Simulation summary

Ni4Al4O4(AsO3)(AsO4)3 in P1 by r2SCAN+U => density 4.75 g cm⁻³
Pb6S5 (lead sulfide) in C2/m by r2SCAN+rVV10 => density 7.76 g cm⁻³, energy relative to competing phases 100 meV per atom, cohesive energy 3.58 eV/atom, DOS at EF 0.05 per eV per atom
MoIn15Al16Sb32 in P-42m by r2SCAN+rVV10 => density 5.04 g cm⁻³, energy relative to competing phases 50 meV per atom, cohesive energy 3.22 eV/atom
Ta4W3C6 (tantalum tungsten carbide) in R3 by r²SCAN => density 15.20 g cm⁻³, energy relative to competing phases 158 meV per atom, cohesive energy 8.12 eV/atom, DOS at EF 0.23 per eV per atom